Simulation summary

formula & functional & distance to the nearest Ag atom (at the easiest hop's saddle) [Å] & height above the clean surface's outermost atom (at the easiest hop's saddle) [Å] & Bader charge (at the easiest hop's saddle) [e] & magnitude of its Hirshfeld spin moment (at the easiest hop's saddle) [μB] \\
\hline
individual Cu adatom on Ag(111) at +1.5% (tensile) in-plane biaxial strain & r2SCAN+rVV10 & 2.46 & 1.80 & 0.04 & 0.00 \\